DFT results

## Ru on Si sites of the (113) twin boundary in the C54 polymorph of TiSi<sub>2</sub>, 1.4 solutes/nm², a < b < c setting
r2SCAN results
remark: the solute changed the boundary's structure
closest Ru-Si approach: 2.35 Å
closest Ru-Ti approach: 2.58 Å
net atomic charge of the Ru solute from Bader analysis: -1.53 e
increase in normal expansion over the pure, solute-free grain boundary: -0.02 Å